DFT results

non-crystalline Ge26S39Si35 by r2SCAN with HSE06's shift (remark: a learned potential made the glass) → refractive index at 1550 nm 3.005
non-crystalline In0.77Ga0.16Sn0.07O1.53 by r2SCAN+rVV10 (remark: a learned potential made the glass) → density (d) 6.629 g/cm^3, tensile modulus 107 GPa, mean cationic coordination number ⟨CN⟩ 5.49, bond length (mean) 2.121 Å, energy of formation -1.82 eV/atom
non-crystalline Zr0.88La0.12O1.94 by r2SCAN+rVV10 (remark: a learned potential made the glass) → density (d) 5.613 g/cm^3, tensile modulus 124 GPa, mean cationic coordination number ⟨CN⟩ 6.60, bond length (mean) 2.187 Å, energy of formation -3.69 eV/atom
non-crystalline Hf0.59Al0.3Ti0.11O1.85 by r2SCAN+rVV10 (remark: a learned potential made the glass) → density (d) 7.250 g/cm^3, tensile modulus 143 GPa, mean cationic coordination number ⟨CN⟩ 5.75, bond length (mean) 2.019 Å, energy of formation -3.54 eV/atom
amorphous As43Ge22Se26Te9 by r2SCAN with HSE06's shift (remark: a learned potential made the glass) → refractive index at 1550 nm 3.600
non-crystalline As22Ge42S27Te9 by r2SCAN with HSE06's shift (remark: a learned potential made the glass) → refractive index at 1550 nm 3.641
non-crystalline Sn0.75Al0.25O1.875 by r2SCAN+rVV10 (remark: a learned potential made the glass) → density (d) 5.999 g/cm^3, tensile modulus 146 GPa, mean cationic coordination number ⟨CN⟩ 5.65, bond length (mean) 2.018 Å, energy of formation -2.05 eV/atom
non-crystalline SiOxNy (O:N = 77:23) by r2SCAN+rVV10 (remark: a learned potential made the glass) → density (d) 2.485 g/cm^3, tensile modulus 107 GPa, mean cationic coordination number ⟨CN⟩ 3.98, bond length (mean) 1.657 Å, energy of formation -2.43 eV/atom
amorphous Al48Si47Ti5 oxide by a learned potential → mass per unit volume 2.507 g/cm^3, atom density 73.49 atoms/nm³, mean cationic coordination number 4.185
amorphous Si57Al26Zr11B6 oxynitride with 45% N by r2SCAN+rVV10 (remark: a learned potential made the glass) → density (d) 3.138 g/cm^3, tensile modulus 153 GPa, mean cationic coordination number ⟨CN⟩ 4.20, bond length (mean) 1.783 Å, energy of formation -2.14 eV/atom
non-crystalline SiZrBOxNy (Si:Zr:B = 67:24:9, O:N = 84:16) by r²SCAN (remark: a learned potential made the glass) → static k value 7.64
non-crystalline In17Si22Te61 by r2SCAN with HSE06's shift (remark: a learned potential made the glass; this method failed a lab check: Tauc gap, between like materials) → computed E_Tauc 1.14 eV
non-crystalline Sb54Se46 by r2SCAN with HSE06's shift (remark: a learned potential made the glass) → refractive index at 1550 nm 4.397
amorphous Si61B30Zr9 oxide by r2SCAN+rVV10 (remark: a learned potential made the glass) → density (d) 2.353 g/cm^3, tensile modulus 47.0 GPa, mean cationic coordination number ⟨CN⟩ 3.76, bond length (mean) 1.598 Å, energy of formation -2.91 eV/atom
non-crystalline Sn0.73Ga0.16Zn0.11O1.81 by r2SCAN with HSE06's shift (remark: a learned potential made the glass) → computed E_Tauc 2.21 eV, refractive index at 633 nm 2.060
non-crystalline Mg0.5Si0.4Al0.1O1.45 by r²SCAN (remark: a learned potential made the glass) → ΔE_f -2.944 eV/atom
amorphous Ge25In20Se55 by r2SCAN+rVV10 (remark: a learned potential made the glass) → density (d) 5.159 g/cm^3, tensile modulus 31.5 GPa, mean coordination number ⟨r⟩ 3.30, bond length (mean) 2.601 Å, energy of formation -0.346 eV/atom
non-crystalline Al0.57Si0.36Ca0.07O1.645 by r2SCAN+rVV10 (remark: a learned potential made the glass) → density (d) 2.703 g/cm^3, tensile modulus 96.1 GPa, mean cationic coordination number ⟨CN⟩ 4.39, bond length (mean) 1.805 Å, energy of formation -3.11 eV/atom
non-crystalline B17Si33Ti50 by r²SCAN (remark: a learned potential made the glass) → density (d) 4.204 g/cm^3, bond length (mean) 2.670 Å, energy of formation -0.496 eV/atom
non-crystalline Hf0.57Ti0.23W0.2O2.2 by r²SCAN (remark: a learned potential made the glass) → static k value 18.0
non-crystalline As39Ga11.5Se49.5 by HSE (remark: a learned potential made the glass) → computed electronic band gap ignoring tail states 2.08 eV
non-crystalline Hf0.64Si0.1Zr0.09Te0.17O2 by r2SCAN with HSE06's shift (remark: a learned potential made the glass) → computed E_Tauc 4.43 eV, refractive index at 633 nm 2.045
non-crystalline As50Ge17Se33 by r2SCAN with HSE06's shift (remark: a learned potential made the glass; this method failed a lab check: Tauc gap, between like materials) → computed E_Tauc 1.07 eV
non-crystalline SiZrLaOxNy (Si:Zr:La = 66:19:15, O:N = 69:31) by r2SCAN with HSE06's shift (remark: a learned potential made the glass) → computed E_Tauc 4.18 eV, refractive index at 633 nm 1.917
amorphous Ga46In35Zn19 oxide by r2SCAN with HSE06's shift (remark: a learned potential made the glass) → refractive index at 633 nm 2.007
non-crystalline Si–N–H (48 at.% Si, 10 at.% N and 42 at.% H, mass density 2.176 g cm⁻³) by r²SCAN (remark: a learned potential made the glass) → static k value 10.1
amorphous In38Zn36Sn26 oxide by r2SCAN+rVV10 (remark: a learned potential made the glass) → density (d) 6.477 g/cm^3, tensile modulus 105 GPa, mean cationic coordination number ⟨CN⟩ 5.25, bond length (mean) 2.084 Å, energy of formation -1.71 eV/atom
non-crystalline Ge33Se67 by r2SCAN+D3 (remark: a learned potential made the glass) → ΔE_f -0.178 eV/atom
a-B20Co10Fe57Nb13 by r²SCAN (remark: a learned potential made the glass) → density (d) 7.658 g/cm^3, mean coordination number ⟨r⟩ 12.1, bond length (mean) 2.522 Å, energy of formation 0.00269 eV/atom
non-crystalline As27Ge43Se14Te16 by r²SCAN (remark: a learned potential made the glass) → static k value 23.4
non-crystalline SiAlOxNy (Si:Al = 60:40, O:N = 74:26) by HSE (remark: a learned potential made the glass) → computed E_g including tail states 4.69 eV
non-crystalline Sn0.56In0.24Si0.12W0.08O1.96 by r2SCAN with HSE06's shift (remark: a learned potential made the glass) → computed E_Tauc 2.97 eV, refractive index at 633 nm 2.000